First-principles data

At the r2SCAN level, YNb2N4 (C2/m) shows an area-averaged γ of the equilibrium crystal shape (ECS) of 1.05 J/m^2, a surface area fraction of the dominant form on the equilibrium crystal shape of 57 %, an equilibrium crystal shape (ECS) flatness of 1.09, an elongation of the Wulff shape of 1.01, a Wulff shape sphericity Ψ of 0.84 and a ΔEf (5 nm particle) of -1.233 eV/atom.

According to r2SCAN, Ba3LaO6Rh (R-3c) has an area-averaged γ of the equilibrium crystal shape (ECS) of 0.90 J/m^2, a surface area fraction of the dominant form on the equilibrium crystal shape of 49 %, an equilibrium crystal shape (ECS) flatness of 1, an elongation of the Wulff shape of 1.7, a Wulff shape sphericity Ψ of 0.91 and a ΔEf (5 nm particle) of -2.560 eV/atom.

At the r2SCAN level, Al2Ga4La3Sr (Amm2) shows an area-averaged γ of the equilibrium crystal shape (ECS) of 0.71 J/m^2, a surface area fraction of the dominant form on the equilibrium crystal shape of 47 %, an equilibrium crystal shape (ECS) flatness of 2.12, an elongation of the Wulff shape of 1.02, a Wulff shape sphericity Ψ of 0.81 and a ΔEf (5 nm particle) of -0.461 eV/atom.

At the r2SCAN level, BO3Tm (Cmcm) shows an area-averaged γ of the equilibrium crystal shape (ECS) of 1.04 J/m^2, a surface area fraction of the dominant form on the equilibrium crystal shape of 48 %, an equilibrium crystal shape (ECS) flatness of 1.02, an elongation of the Wulff shape of 1.99, a Wulff shape sphericity Ψ of 0.86 and a ΔEf (5 nm particle) of -3.337 eV/atom.

At the r2SCAN level, CsNdTi2O6 (P4/mmm) shows an area-averaged γ of the equilibrium crystal shape (ECS) of 0.50 J/m^2, a surface area fraction of the dominant form on the equilibrium crystal shape of 46 %, an equilibrium crystal shape (ECS) flatness of 2.42, an elongation of the Wulff shape of 1 and a ΔEf (5 nm particle) of -3.186 eV/atom.

At the r2SCAN level, ErKS2 (R-3m) shows an area-averaged γ of the equilibrium crystal shape (ECS) of 0.46 J/m^2, a surface area fraction of the dominant form on the equilibrium crystal shape of 87 %, an equilibrium crystal shape (ECS) flatness of 1, an elongation of the Wulff shape of 1.01, a Wulff shape sphericity Ψ of 0.83 and a ΔEf (5 nm particle) of -2.085 eV/atom.

At the r2SCAN level, Na2TiTeO6 (P-31c) shows an area-averaged γ of the equilibrium crystal shape (ECS) of 0.54 J/m^2, a surface area fraction of the dominant form on the equilibrium crystal shape of 51 %, an equilibrium crystal shape (ECS) flatness of 2.93, an elongation of the Wulff shape of 1, a Wulff shape sphericity Ψ of 0.78 and a ΔEf (5 nm particle) of -2.047 eV/atom.

At the r²SCAN+rVV10 level, B2 BeTi (face: (1 0 0)) shows an area-averaged γ of the equilibrium crystal shape (ECS) of 2.94 J/m^2, an equilibrium crystal shape (ECS) flatness of 1, an elongation of the Wulff shape of 1, a Wulff shape sphericity Ψ of 0.98, a ΔEf (5 nm particle) of 0.119 eV/atom and an area fraction of {100} facets in the Wulff shape of 9 %.

According to r2SCAN, C6Ca2GaPt (P-6m2) has an area-averaged γ of the equilibrium crystal shape (ECS) of 0.92 J/m^2, a surface area fraction of the dominant form on the equilibrium crystal shape of 55 %, an equilibrium crystal shape (ECS) flatness of 4.36, an elongation of the Wulff shape of 1 and a ΔEf (5 nm particle) of -0.252 eV/atom.

At the r2SCAN level, CaLi2Mo2N4 (R-3m) shows an area-averaged γ of the equilibrium crystal shape (ECS) of 0.52 J/m^2, a surface area fraction of the dominant form on the equilibrium crystal shape of 82 %, an equilibrium crystal shape (ECS) flatness of 9.07 and an elongation of the Wulff shape of 1.

According to r2SCAN, NpO3 (I4/mcm) has an area-averaged γ of the equilibrium crystal shape (ECS) of 0.43 J/m^2, a surface area fraction of the dominant form on the equilibrium crystal shape of 67 %, an equilibrium crystal shape (ECS) flatness of 1, an elongation of the Wulff shape of 1, a Wulff shape sphericity Ψ of 0.81 and a ΔEf (5 nm particle) of -2.899 eV/atom.

According to r2SCAN, BrClN2Th2 (P4mm) (face: (0 0 1)) has an area-averaged γ of the equilibrium crystal shape (ECS) of 0.34 J/m^2, a surface area fraction of the dominant form on the equilibrium crystal shape of 76 %, an equilibrium crystal shape (ECS) flatness of 7, an elongation of the Wulff shape of 1, a ΔEf (5 nm particle) of -2.235 eV/atom and an area fraction of {001} facets in the Wulff shape of 76 %.